When ordered Ta0.5Nb0.5W6 (Cmmm, orthorhombic) is calculated with DFT (r2SCAN) (remark: doubtful: it includes the strain energy of another functional's geometry), the energy of mixing from TaW6 and NbW6 in the I4/mmm structure is 0.210 meV/atom.